DFT results

compound & space group & system & functional & calculated E$_g$ [eV] \\
\hline
CsAsF6 & R-3 & on the lattice of RbAsF6 & hybrid DFT (HSE06) & 7.93 \\
Ga$_4$TeSe$_3$ & P3m1 & +2.4% (0001) biaxial strain, out-of-plane dimension fixed & HSE06@PBE & 0.53 \\
MgPd3 & Pm-3m & on the lattice of MgPb3 & LDA (VWN)+SOC & 0.00 \\
B2 GaRu & - & - & WC & 0.00 \\